Within r2SCAN, MoO3Sm in Pnma, #62 (remark: 4f levels left out) is found to have a calculated bandgap of 1.4 eV. Within HSE06, KN12Si6TaW2 in P-62m, #189 is found to have a calculated bandgap of 2.2 eV. NaCl-type PSn was studied in PBEsol, where its calculated bandgap equals 0.0 eV. Within HSE06, BiRhTe in P213 is found to have a calculated bandgap of 0.4 eV. Mg6O8Ti in Fm-3m, #225 was studied in HSE06, where its calculated bandgap equals 5.5 eV. Within HSE06, Li2Ge2TeSe2 in R-3m is found to have a calculated bandgap of 1.5 eV. Within HSE06, Cu2CmBS4 in P3121, #152 is found to have a calculated bandgap of 2.2 eV. Within HSE06, Ge4O18Si5 in C2, #5 is found to have a calculated bandgap of 6.6 eV.